Simulation summary

harmonic transition-state theory on r2SCAN+rVV10//rev-vdW-DF2 predicts that the reaction MoCp(CO)2(NO)* + O* → Mo(cyclo[CCHCHCHCH])(CO)2(NO)* + OH* on Mo(110) (remark: the same calculation in rev-vdW-DF2 missed its lab check on barriers; a ligand is bound by another atom than usual; a much lower path may exist; further bonds break past the saddle) has a base-10 logarithm of the per-site reverse rate constant in s⁻¹ at 300 °C and unit coverages of -3.0.

DFT (r2SCAN) predicts that a Zn atom (bonded to 4 O; 3.12 Å from the defect) at an O vacancy holding one H (charge -1; as H on metal; the missing O was bonded to 1 In and 3 Zn; nearest metals Zn at 2.0 Å, Zn at 2.1 Å, Zn at 2.4 Å, In at 2.5 Å and Zn at 3.1 Å) in amorphous indium-zinc oxide (1:3 In:Zn) (remark: not checked against measurements; a learned potential made the glass; it may ionize in a larger cell; metals trap two of the electrons, and in HSE06 such forms are almost never as stable as charge +1; includes a lasting rearrangement of the glass; without the cell's charged background, about 0.2 eV higher per unit of positive charge; with the core hole its sign may differ) has an initial-state Zn 1s core-level binding energy shift relative to the Zn average in the defect-free film of 0.48 eV and a change in the atom's initial-state Zn 1s binding energy on introducing the defect of 0.07 eV.

ωB97X-D3(BJ) gives the gas-phase ligand exchange NiCl2 + Si2H6 → NiHCl + SiH3SiH2Cl an interatomic distance R(Ni-H) of the newly created bond in the first product of 1.52 Å, a Mayer bond order of the new Ni-H bond in the first product of 0.96, a Hirshfeld charge q(Ni) in the first product of 0.42 e, a r_Si–Cl (new bond in product 2) of 2.06 Å, a Mayer bond order (MBO) of the newly formed Si–Cl bond in the second product of 1.11 and a Hirshfeld (stockholder) charge on the reaction-centre Si of the second product of 0.25 e.

DD-RSH-CAM predicts that the palladium interstitial (Pd_i) in body-centered tetragonal niobium dioxide (I41/a, No. 88) (remark: this charge state isn't settled) has a r_min(Pd–O), charge state q = +4 of 1.96 Å and a r_min(Pd–O), charge state q = 0 of 2.00 Å.

r2SCAN+rVV10 gives an O atom (in Cl2MoO2; bonded to Mo, and to 3 Al of the surface; one of 2 alike) of reacted MoO2Cl2 (split into ClMo (on Al), 2 × O (on Al) and Cl (on Al)) on bare Al(111) (coverage 0.91 per nm²) (remark: other products may be lower) an oxygen–molybdenum bond length of 2.31 Å, a shortest O–Al_surf bond distance of 1.84 Å, a maximum bond length r_max(O–Al_surf) of 1.92 Å and a height above the topmost non-hydrogen atom of the adsorbate-free surface of 0.9 Å.

PBEsol ΔSCF on r2SCAN geometries gives Sn on Ga's site next to a vacancy of N in wurtzite GaN (P63mc) (charge 0, atom: Ga with 3 N at 1.95 to 2.07 Å, 1.8 Å from the defect) (remark: such values missed their lab check, which had only other elements) a Ga 2p XPS chemical shift relative to the defect-free host of -0.38 eV.

ωB97M-V//ωB97X-D3(BJ) predicts that gaseous TaH2 (name: tantalum dihydride) (remark: not checked against measurements; a ground state's spin is unsure; not a one-electron transition, so may not be a spectrum's first strong band) has a vertical electron affinity (VEA) of 0.82 eV and a vertical detachment energy of the anion of 0.95 eV.

hybrid DFT (HSE06) gives a vacancy of O next to interstitial H in wurtzite ZnO (P63mc) (net spin 0 μB at charge +3 and 1 μB at charge +2, in a metastable form at charge +2) (remark: one charge is never the lowest (negative U); the pair isn't bound at some charges; from an extrapolated curve; such barriers missed their lab check, and real ones can be far lower) a classical barrier for electron capture at charge state +3 (configuration-coordinate diagram) of 0.01 eV, a non-radiative electron-capture barrier by Marcus theory, starting from charge state +3 of 0.02 eV and a non-radiative hole-capture barrier by Marcus theory, starting from charge state +2 of 0.14 eV.

PBE0-D3(BJ)//ωB97X-D3(BJ) predicts that the gas-phase dissociative ionization e⁻ + InCl(NEt2) → InCl + NEt2⁺ (rearranged) + 2 e⁻ (remark: not checked against measurements) has a thermochemical threshold at 0 K of 5.72 eV.

optB88-vdW//rev-vdW-DF2 predicts that Ni(111) with adsorbed ZnCl (remark: the same calculation in rev-vdW-DF2 missed its lab check) has an energy of formation from Zn(s), HCl(g) and H2(g) of -1.64 eV.

DD-PBE0 on HSE06 geometries gives Mg on Al's site next to a vacancy of O in α-Al2O3 (R-3c) (charge 0, spin 1/2, about C1 symmetry, nucleus: Al with 5 O at 1.80 to 1.96 Å, 2.91 Å from the atom with the most spin) a quadrupole coupling constant C_Q(²⁷Al) of 4.52 MHz and an integrated spin magnetization in the atom's Voronoi volume of 0.140 electrons.

rev-vdW-DF2 on r2SCAN+rVV10 geometries predicts that one CO molecule in amorphous Si4O5N2 (at one cell's bottleneck, in a ring of 6 Si, 3 N and 3 O atoms, centred 2.05 Å from the nearest atom of the undisturbed glass, closest contact O to O 2.47 Å) (remark: not checked against measurements; a learned potential made the glass; for the intact gas, which may also react with the glass) has a permeation barrier (highest point on the lowest-barrier path through the glass, relative to the free gas) of 1.39 eV and a diffusion barrier (highest point on the lowest-barrier path through the glass, relative to the lowest-energy site) of 1.69 eV.